{"formula": "FeRu3CoNi2", "sg": "Amm2", "xc": "PBEsol", "remark": "doubtful", "electronic density of states near the Fermi level (within about 0.4 eV) [states/eV per atom]": 1.326, "spin polarization near E_F [%]": -1.94, "maximum local spin moment [Bohr magnetons]": 2.188}
{"formula": "NiAs-type aluminium arsenide", "sg": "P6_3/mmc", "xc": "r2SCAN", "electronic density of states near the Fermi level (within about 0.4 eV) [states/eV per atom]": 0.183}
{"formula": "Ba6Ag5Ga", "sg": "C2/m", "case": "neutral Ba vacancy (14-fold site), 24-atom cell", "xc": "r2SCAN+SOC", "remark": "doubtful: the cell, or its vacuum, may be too small for this result", "electronic density of states near the Fermi level (within about 0.4 eV) [states/eV per atom]": 0.717}
{"formula": "La6In2NO", "sg": "Fm-3m", "case": "Zn_In, 1 out of 8", "xc": "r2SCAN", "electronic density of states near the Fermi level (within about 0.4 eV) [states/eV per atom]": 0.554}
{"formula": "Ta3Nb5C4N4", "sg": "Cm", "xc": "vdW-DF2", "electronic density of states near the Fermi level (within about 0.4 eV) [states/eV per atom]": 0.403}
{"formula": "Ag5ZnIn", "sg": "P4/mmm", "case": "Mg substituting for In, 1 in 4", "xc": "WC", "electronic density of states near the Fermi level (within about 0.4 eV) [states/eV per atom]": 0.313}
{"formula": "Nb4GeC2Sb", "sg": "P-6m2", "case": "Si_Ge, 1 out of 4", "xc": "HSE03", "electronic density of states near the Fermi level (within about 0.4 eV) [states/eV per atom]": 0.399}
{"formula": "Zr4C3O", "sg": "Cmmm", "xc": "PBEsol", "electronic density of states near the Fermi level (within about 0.4 eV) [states/eV per atom]": 0.256}
{"formula": "Hf3Zn3N", "sg": "Fd-3m", "case": "Pb_Hf, 1 out of 12", "xc": "vdW-DF", "electronic density of states near the Fermi level (within about 0.4 eV) [states/eV per atom]": 0.558}
{"formula": "NbW3S6Se2", "sg": "P3m1", "xc": "r2SCAN+rVV10+SOC", "electronic density of states near the Fermi level (within about 0.4 eV) [states/eV per atom]": 0.206}
{"formula": "Ti3Co3Ni2Al2", "sg": "C2/m", "xc": "GAM", "electronic density of states near the Fermi level (within about 0.4 eV) [states/eV per atom]": 0.870}
{"formula": "Sc2MnAgC", "sg": "P4/mmm", "case": "Vac_Sc⁰, 30-site supercell", "xc": "r2SCAN", "remark": "not the ground state", "electronic density of states near the Fermi level (within about 0.4 eV) [states/eV per atom]": 0.501, "spin polarization near E_F [%]": -7.06, "total magnetic moment per cell [Bohr magnetons]": 17.77, "maximum local spin moment [Bohr magnetons]": 3.259}
{"formula": "Hf2MoRu", "sg": "P4/mmm", "case": "Mn substituting for Ru, 1 in 8", "xc": "PBEsol", "electronic density of states near the Fermi level (within about 0.4 eV) [states/eV per atom]": 0.919}
{"formula": "La8Ge5Sb", "sg": "I-4", "case": "Vac_La⁰ (9-fold site), 28-site supercell", "xc": "r2SCAN", "remark": "doubtful", "electronic density of states near the Fermi level (within about 0.4 eV) [states/eV per atom]": 0.495}
{"formula": "NpN (neptunium mononitride)", "sg": "Fm-3m", "case": "Vac_Np⁰, 32-site supercell", "xc": "PBEsol", "electronic density of states near the Fermi level (within about 0.4 eV) [states/eV per atom]": 2.032, "spin polarization near E_F [%]": 70.23, "maximum local spin moment [Bohr magnetons]": 2.506}
{"formula": "hcp titanium", "case": "Ni_Ti, 1 out of 36", "xc": "HISS", "electronic density of states near the Fermi level (within about 0.4 eV) [states/eV per atom]": 0.610}
{"formula": "Zr6PdIn", "sg": "Pm-3", "case": "Zn substituting for In, 1 in 4", "xc": "r2SCAN-L", "electronic density of states near the Fermi level (within about 0.4 eV) [states/eV per atom]": 1.104}
{"formula": "Hf6PtSe2", "sg": "P31m", "xc": "GAM", "electronic density of states near the Fermi level (within about 0.4 eV) [states/eV per atom]": 0.613}
{"formula": "Pt5NiAs", "sg": "Pmmm", "case": "Sb_As, 1 out of 4", "xc": "optPBE-vdW", "electronic density of states near the Fermi level (within about 0.4 eV) [states/eV per atom]": 1.125, "total magnetic moment per cell [Bohr magnetons]": 0.000, "maximum local spin moment [Bohr magnetons]": 0.500}
{"formula": "A15 V3Au", "case": "As_V, 1 out of 24", "xc": "HSE06", "electronic density of states near the Fermi level (within about 0.4 eV) [states/eV per atom]": 0.767}
{"formula": "InBi (indium monobismuthide)", "sg": "P4/nmm", "xc": "WC", "electronic density of states near the Fermi level (within about 0.4 eV) [states/eV per atom]": 0.340}
{"formula": "Sr4Al2Ge2BiAs", "sg": "Pm", "xc": "r2SCAN", "electronic density of states near the Fermi level (within about 0.4 eV) [states/eV per atom]": 0.198}
{"formula": "La2Ni4SbAs3", "sg": "P-4m2", "xc": "HSEsol", "electronic density of states near the Fermi level (within about 0.4 eV) [states/eV per atom]": 0.381}
{"formula": "D024 TiPd3", "sg": "P63/mmc", "xc": "optB88-vdW", "electronic density of states near the Fermi level (within about 0.4 eV) [states/eV per atom]": 0.546}
{"formula": "Cu4Al3", "sg": "R3", "xc": "HSE06", "electronic density of states near the Fermi level (within about 0.4 eV) [states/eV per atom]": 0.229, "modulus of rigidity (Hill average) [GPa]": 52.73, "Young's modulus E in the Hill approximation [GPa]": 137.3, "second-order elastic constant C11 [GPa]": 188.3, "second-order elastic constant C12 [GPa]": 82.16, "second-order elastic constant C13 [GPa]": 66.71}
{"formula": "MnWFeB2", "sg": "Cmmm", "xc": "r2SCAN", "electronic density of states near the Fermi level (within about 0.4 eV) [states/eV per atom]": 0.508, "spin polarization near E_F [%]": 25.12, "maximum local spin moment [Bohr magnetons]": 2.344}
{"formula": "Ca2Zn7Al", "sg": "P-4m2", "case": "neutral Zn vacancy (site 3 of 5), 30-atom cell", "xc": "HSE12s", "electronic density of states near the Fermi level (within about 0.4 eV) [states/eV per atom]": 0.429}
{"formula": "CaMg2Au2", "sg": "P2/m", "xc": "PBEsol", "electronic density of states near the Fermi level (within about 0.4 eV) [states/eV per atom]": 0.456}
{"formula": "MgZrPtPd", "sg": "F-43m", "case": "In_Mg, 1 out of 8", "xc": "HSE06", "electronic density of states near the Fermi level (within about 0.4 eV) [states/eV per atom]": 0.482}
{"formula": "Pt2Pd5Al", "sg": "Pbam", "xc": "HSE06", "electronic density of states near the Fermi level (within about 0.4 eV) [states/eV per atom]": 0.709}
{"formula": "BaSrCa2Pt", "sg": "P2/m", "xc": "r2SCAN+D3(BJ)-ATM", "electronic density of states near the Fermi level (within about 0.4 eV) [states/eV per atom]": 0.761}
{"formula": "La3Ga4Cl", "sg": "I4/mcm", "case": "F_Cl, 1 out of 4", "xc": "PBEsol", "electronic density of states near the Fermi level (within about 0.4 eV) [states/eV per atom]": 0.412}